First-principles data

cleavage of the Si–N bond in the oxynitride cluster model Si(OSiH3)2(NH2)–NHSiH3 of silicon oxynitride by F⁻ and NH4⁺ in water, 3 extra explicit H2O, [preassociated etchant] = 1 M, associative mechanism by ωB97M-V/C-PCM//B3LYP-D4 (remark: this method missed its lab check; the change with temperature is unreliable; ωB97M-V's Si-N barriers are far below those from measured etch rates) => log10(k_Eyring/s⁻¹) per bond at 80 °C with 1 mol/L pre-associated etchant 5.1
clean (100) surface of TiN, Cl atom (bonded to Ti of the surface; one of 2 alike) of reacted SOCl2 (split into OS (on Ti) and 2 × Cl (on Ti)), at a coverage of 0.86/nm² by r2SCAN ΔSCF on r2SCAN+rVV10 geometries (remark: its lab check passed, but had no case like this; other products may be lower) => Cl 2p3/2 core-level binding energy relative to EF (calibrated against one experimental peak) 197.82 eV
dissociation of adsorbed HI into adsorbed H and I on Ru(0001) with 2.9 preadsorbed CH2CHCH2 per nm², 1.02 nm² surface supercell by r2SCAN+rVV10//rev-vdW-DF2 (remark: the same calculation in rev-vdW-DF2 missed its lab check on clean surfaces' barriers; the clean surface's value is doubtful) => ΔEa,app (covered − clean), with gas-phase reference states 0.22 eV
HCOOH* dissociation to COOH* + H* on C6H6/Mo(321) with 1.2 C6H6 species/nm², 1.67 nm² surface supercell by optB88-vdW//rev-vdW-DF2 (remark: the same calculation in rev-vdW-DF2 missed its lab check on clean surfaces' barriers; the clean surface's cell may differ in width) => ΔEa,app (covered − clean), with gas-phase reference states -0.08 eV